bixbyite In2O3 in Ia-3, Mg on In's site next to a vacancy of In, charge -1, spin 1/2, on the In site with 6 O at a mean 2.18 Å and the In site with 6 O at a mean 2.19 Å, about C1 symmetry, nucleus: In with 6 O at 2.09 to 2.49 Å, 3.33 Å from the atom with the most spin; PBEsol on HSE06 geometries (remark: the isotropic part lacks core polarization); isotropic hyperfine coupling constant a$_{iso}$ for ¹¹⁵In -34.3 MHz; ¹¹⁵In dipolar hyperfine coupling T (A∥ = A$_{iso}$ + 2T) 1.18 MHz